Crystal  Symmetry  Theory  Result
tetragonal NbFr2IBr5  I4mm, tetragonal  r²SCAN+rVV10  mean net atomic charge of Fr from Bader analysis 0.86 e; mean net atomic charge of Nb from Bader analysis 1.93 e; mean net atomic charge of I from Bader analysis -0.55 e; mean net atomic charge of Br from Bader analysis -0.62 e
orthorhombic Y-Mg compound Y8Mg  Fmmm, orthorhombic  r2SCAN meta-GGA  mean net atomic charge of Y from Bader analysis 0.19 e; mean net atomic charge of Mg from Bader analysis -0.85 e